Calculated properties

Task: estimate the PET-OMAD-S (machine-learned potential) result for B2 TiRu (Pm-3m) (+4.5% shear strain between [001] and [110]).
Answer: lowest zone-center optical phonon frequency (negative if imaginary) 206.1 cm⁻¹

Task: estimate the hybrid DFT (HSE06) result for tetragonal ZrNbGe2Sb2 (No. 99) (under biaxial strain of -1% in the (001) plane).
Answer: lowest zone-center optical phonon frequency (negative if imaginary) 107.1 cm⁻¹

Q: What does MACE-MPA-0+D3(BJ) (machine-learned potential) give for cubic KBa2ReO6 (No. 225)?
A: The lowest zone-center optical phonon frequency (negative if imaginary) is -170.3 cm⁻¹.

Q: What does DFT-PBEsol give for orthorhombic Nb2WSi6 (No. 21)?
A: The lowest zone-center optical phonon frequency (negative if imaginary) is 144.6 cm⁻¹, the EPC constant λ is 0.298 and the electron mean free path λ (300 K) is 7.621 nm.